First-principles data

When Fe3Ni5 (R-3m) is calculated with MEAM (force field), the C44 is 57.35 GPa, the Poisson's ratio (Voigt–Reuss–Hill average) is 0.325, the longitudinal sound velocity vl (polycrystalline) is 5.742 km/s, the polycrystalline shear wave velocity is 2.927 km/s and the ΘD (elastic) is 434.7 K.
When InGa3PAs3 (P3m1) is calculated with PET-OMat-S (machine-learned potential), the average volume per atom is 24.5 Å³ per atom.
We ran PBEsol on CaScCuS3 (Cmcm, no. 63) and found that its average volume per atom is 18.3 Å³ per atom.
We ran MACE-MPA-0 (machine-learned potential) on CrCu7 (Fm-3m, no. 225) and found that its average volume per atom is 12.5 Å³ per atom.
We ran optB88-vdW on ZnCd4S3Se2 (R3m, no. 160) and found that its effective mass of electrons is 0.10 m_0.
We ran r²SCAN on Sc2Se (P63mc) (on the lattice of Sc2S) and found that its average distance from each atom to its closest neighbor is 2.624 Å and its average distance from the Se site to its 6 nearest neighbors is 2.625 Å.
We ran r²SCAN on SrAs2Se3S (P1, no. 1) (P1 order with 41% unlike pairs) and found that its relative energy taking the P1 atomic ordering with 54% unlike-species pairs as zero is 6.253 meV/atom.
We ran r²SCAN on Ti6GaN (R-3) and found that its enthalpy of formation is -0.68 eV per atom.
We ran HSE06+D3 on AsS2 (C2/m) and found that its calculated bandgap is 1.52 eV.
We ran PBEsol on Ti2Co8Zn3InGa2 (I4/mmm, no. 139) and found that its D(E) averaged from about 0.4 eV below to about 0.4 eV above EF is 0.505 states/eV per atom.
We ran WC on Rh3Te2 (R32, no. 155) (remark: doubtful: it includes the strain energy of another functional's geometry) and found that its enthalpy of formation is -0.19 eV per atom.
When Hf3Ti2S5Se5 (Cm, no. 8) (-1% biaxial strain in the (010) plane) is calculated with HISS, the calculated bandgap is 0.99 eV.
We ran PBEsol on NaNdO2 (R-3m, no. 166) (at 6 GPa) and found that its average volume per atom is 13.7 Å³ per atom.
We ran HSE06 on BaPbNCl (Pmm2) (at 4.5 GPa) and found that its average volume per atom is 24.6 Å³ per atom.
We ran MACE-MPA-0 (machine-learned potential) on LaPt2Zn2 (P4/mmm, no. 123) and found that its C44 is 30.50 GPa, its Poisson's ratio (Voigt–Reuss–Hill average) is 0.362, its longitudinal sound velocity vl (polycrystalline) is 3.512 km/s, its polycrystalline shear wave velocity is 1.634 km/s and its ΘD (elastic) is 202.1 K.
We ran HISS on Na2Al2As3 (P21/c, no. 14) (-2.4% biaxial strain in the (010) plane) and found that its calculated minimum direct energy gap is 2.211 eV.